[DD-r²SCANH] ZnSe (zinc(II) selenide), [110]–[001] shear strain: +3.6%: calculated lowest direct bandgap = 2.481 eV; vs lab value: unstrained ZnSe (zincblende, F-43m): band gap 2.82 eV (direct)
[GW (G0W0@HSE06)] HfSn2PtS8 in P3m1, +2.4% biaxial strain in the (0001) plane: calculated lowest direct bandgap = 2.356 eV, optical transition energy (median) = 5.580 eV